First-principles data

| crystal | space group | system | theory | result |
|---|---|---|---|---|
| Nb2AsP | Cm | under uniaxial strain of +3% in the [001] direction | SevenNet-0 (machine-learned potential) | mean atomic volume 17.3 Å³ per atom |
| CdHgSi2P4 | I-4 | - | PET-OMat-S (machine-learned potential) | formation energy -0.14 eV atom⁻¹ |
| C10H4N2S2 | P21/c | +2% biaxial strain in the (010) plane | DD-r2SCANH | computed minimum direct band gap 3.835 eV |
| GaCu4Y | Cmmm | - | r2SCAN | near-Fermi-level density of states (DOS, window half-width ≈ 0.2 eV) 0.439 states/eV per atom |